ordered Sr0.8Ba0.2O (I4/mmm) by PBEsol => low-frequency dielectric constant 40
AgLaTe (P4/nmm), +1.5% uniaxial deformation along [100] by PET-MAD-S 1.6 (machine-learned potential) => atomic volume 30 Å³ per atom
Li2PtGa (F-43m) by HISS => density of states within about 0.2 eV of the Fermi energy 0.278 states/eV per atom, ⟨v_F⟩ 10.76 10⁵ m/s
ZrRuPdGa (I-4m2) by PET-OMat-S (machine-learned potential) => elastic stiffness coefficient c44 70.86 GPa, ν_H 0.351, longitudinal acoustic velocity (polycrystalline average) 5.045 km/s, polycrystalline shear wave velocity 2.420 km/s, Debye temperature from elastic wave velocities 320.6 K